Simulation summary

formula & case & functional & remark & result \\
\hline
thermal ALD of CuAl on Al/Cu-terminated η2-CuAl(001) (axes b < c < a) from Cu(hfac)(cod), then AlCl3, then H2 & doses: 10 Pa for 2 s then 100 Pa for 10 s then 100 Pa for 10 s, with 5 s purges, cod: 1,5-cyclooctadiene, hfac: hexafluoroacetylacetonate & a mean-field microkinetic model on rev-vdW-DF2 (worse than guessing on published processes) & this model missed its lab check; the precursor already loosens a ligand as it lands; the model has no sink for the precursor's carbon, so any that stays limits growth; saturation is unsure, as dense layers rebuild the surface; no growth of CuAl, with solid Al2O3 favoured; that may be false, as this functional puts deposition too far uphill; not yet steady & net growth per cycle (GPC) of Al at 300 °C -0.015 atoms/nm²; net growth per cycle (GPC) of Cu at 300 °C -0.011 atoms/nm² \\
thermal ALD of NiAl on Al-terminated NiAl(100) from Ni(Me-amd)2, then Al(CH3)2Cl, then H2 & doses: 10 Pa for 2 s then 100 Pa for 10 s then 100 Pa for 10 s, with 5 s purges, Me-amd: N,N'-dimethylacetamidinate & a mean-field microkinetic model on RPBE//rev-vdW-DF2 (worse than guessing on published processes) & this model missed its lab check; growth from the precursor alone may be false; the precursor already loosens a ligand as it lands; the model has no sink for the precursor's carbon, so any that stays limits growth; unlimited, CVD-like growth from an endless supply of gas, off the film's composition, with solid C favoured & net growth per cycle (GPC) of Al at 100 °C 0.00 atoms/nm²; net growth per cycle (GPC) of Ni at 100 °C 3.1 atoms/nm² \\